crystal & case & method & remark & result \\
\hline
amorphous InGaZnO₄ with 6.9 OH/nm² & reaction HfCl4 → HfCl3* + Cl*, in-plane cell area 1.16 nm² & HSE06-D3(BJ)//r²SCAN+rVV10 & r2SCAN+rVV10 missed its lab check on barriers; a lower path may exist; an unconfirmed saddle; one patch of a glass that a learned potential made; other bonds change too; the slab has a lower form & saddle-point energy relative to the isolated reactants -1.86 eV \\
amorphous SiO₂ with 4.1 OH/nm² & HfI4 adsorbed on a full inhibitor layer of trimethoxy(propyl)silane (bound by Si(nPr)(OMe)3 + H* → SiC5H13O2* + CH4O; 2.8 per nm²), in-plane cell area 1.45 nm² & transition-state theory on HSE06-D3(BJ)//r²SCAN+rVV10 & not checked against measurements; one patch of a glass that a learned potential made; the slab has a lower form; with estimated vibrations & decadic logarithm of the molecular desorption rate constant in s⁻¹ at 150 °C 11.0; decadic logarithm of the molecular desorption rate constant in s⁻¹ at 250 °C 12.3 \\